Simulation summary

With TASK, we obtain for an As dangling bond (backed by one Al, one Ga and one In) with added F near the interface of Al2O3 on As-terminated In0.5Ga0.5As(001) (1.1 Å into the In0.5Ga0.5As from interface 1, the upper As-terminated (001) face of In0.5Ga0.5As against Al2O3) (remark: one site in one model; a lower structure may be missing; the passivant doesn't stay bonded at the defect; the defect moves or rebonds away from this site; the same calculation in HSE06 missed its lab check) a thermodynamic charge transition level ε(0/-1) referenced to the In0.5Ga0.5As valence band maximum of 0.76 eV.